Simulation summary

formula	system	functional	remark	isotropic ²⁷Al HFCC [MHz]	²⁷Al anisotropic hyperfine constant b (A∥ = a + 2b) [MHz]
α-aluminium oxide	Al vacancy complexed with a C atom occupying an Al lattice site, charge 0, spin 1, about C1 symmetry, nucleus: Al with 6 O at 1.81 to 2.05 Å, 10.75 Å from the atom with the most spin	r2SCAN on HSE06 geometries	the ground state is unsure; the isotropic part lacks core polarization	-9.20	0.32
wurtzite aluminum nitride	S atom occupying a N lattice site complexed with an O atom occupying a N lattice site, charge +1, spin 1/2, about C1 symmetry, nucleus: Al with 4 N at 1.87 to 1.89 Å, 5.01 Å from the atom with the most spin	DD-PBE0 on HSE06 geometries	this charge is never the stable one; the isotropic part lacks core polarization	32.2	1.81